DFT results

[r2SCAN] Ca₆Ni₂Au (Immm): interband imaginary permittivity ε″ at 0.5 eV = 68, interband imaginary permittivity ε″ at 0.75 eV = 57, interband imaginary permittivity ε″ at 1 eV = 30, interband imaginary permittivity ε″ at 1.25 eV = 20, interband imaginary permittivity ε″ at 1.5 eV = 17, interband imaginary permittivity ε″ at 2 eV = 9.7
[r2SCAN] Hf₂Ga₂Al (C2/m): interband imaginary permittivity ε″ at 0.5 eV = 50, interband imaginary permittivity ε″ at 0.75 eV = 36, interband imaginary permittivity ε″ at 1 eV = 25, interband imaginary permittivity ε″ at 1.25 eV = 24, interband imaginary permittivity ε″ at 1.5 eV = 23, interband imaginary permittivity ε″ at 2 eV = 22
[r2SCAN] WFeB₂ (Amm2): interband imaginary permittivity ε″ at 3 eV = 13, interband imaginary permittivity ε″ at 5 eV = 12
[r2SCAN] Y₅Mg₄Zn (P4/mmm): interband imaginary permittivity ε″ at 3 eV = 11, interband imaginary permittivity ε″ at 5 eV = 5.1
[r2SCAN] Y₂ScPt₄Ga₃ (P4̄m2): interband imaginary permittivity ε″ at 0.5 eV = 82, interband imaginary permittivity ε″ at 0.75 eV = 53, interband imaginary permittivity ε″ at 1 eV = 32, interband imaginary permittivity ε″ at 1.25 eV = 24, interband imaginary permittivity ε″ at 1.5 eV = 18, interband imaginary permittivity ε″ at 2 eV = 13
[r2SCAN] NbV₃C₂ (Imma): interband imaginary permittivity ε″ at 3 eV = 16, interband imaginary permittivity ε″ at 5 eV = 10
[r²SCAN+rVV10] In₇GaBi₄ (C2/m): interband imaginary permittivity ε″ at 3 eV = 13, interband imaginary permittivity ε″ at 5 eV = 3.5
[r2SCAN] Co₂Sc₃B₂N₃ (I4/mmm): interband imaginary permittivity ε″ at 0.5 eV = 7.3, interband imaginary permittivity ε″ at 0.75 eV = 12, interband imaginary permittivity ε″ at 1 eV = 20, interband imaginary permittivity ε″ at 1.25 eV = 15, interband imaginary permittivity ε″ at 1.5 eV = 12, interband imaginary permittivity ε″ at 2 eV = 9.6
[r2SCAN] Ca₂Au₄Ga₃Al (P4̄m2): interband imaginary permittivity ε″ at 0.5 eV = 111, interband imaginary permittivity ε″ at 0.75 eV = 61, interband imaginary permittivity ε″ at 1 eV = 32, interband imaginary permittivity ε″ at 1.25 eV = 22, interband imaginary permittivity ε″ at 1.5 eV = 15, interband imaginary permittivity ε″ at 2 eV = 18
[r2SCAN] Y₃Au₇Ga₄ (C2/m): interband imaginary permittivity ε″ at 0.5 eV = 88, interband imaginary permittivity ε″ at 0.75 eV = 56, interband imaginary permittivity ε″ at 1 eV = 39, interband imaginary permittivity ε″ at 1.25 eV = 28, interband imaginary permittivity ε″ at 1.5 eV = 24, interband imaginary permittivity ε″ at 2 eV = 19
[r²SCAN+rVV10] Sb₂Se (C2/m): interband imaginary permittivity ε″ at 3 eV = 10, interband imaginary permittivity ε″ at 5 eV = 3.2
[r2SCAN] Nb₁₄WPd (Cmmm): interband imaginary permittivity ε″ at 3 eV = 19, interband imaginary permittivity ε″ at 5 eV = 17
[r2SCAN] Ba₂PdZn₆Al (R3̄m): interband imaginary permittivity ε″ at 3 eV = 9.5, interband imaginary permittivity ε″ at 5 eV = 4.4
[r²SCAN+rVV10] Th₂RuSe (R3̄m): interband imaginary permittivity ε″ at 0.5 eV = 46, interband imaginary permittivity ε″ at 0.75 eV = 27, interband imaginary permittivity ε″ at 1 eV = 16, interband imaginary permittivity ε″ at 1.25 eV = 18, interband imaginary permittivity ε″ at 1.5 eV = 12, interband imaginary permittivity ε″ at 2 eV = 18
[r2SCAN] NbRuRhSn (I4̄m2): interband imaginary permittivity ε″ at 3 eV = 27, interband imaginary permittivity ε″ at 5 eV = 11
[r²SCAN+rVV10] AuSnSe₂ (R3̄m): interband imaginary permittivity ε″ at 3 eV = 5.6, interband imaginary permittivity ε″ at 5 eV = 9.4